Compound & Case & Method & EA [eV] \\
\hline
PbFCl-type SrFBr(1 0 0) & 8.4 Å thick film & HSE06@PBE & 1.37 \\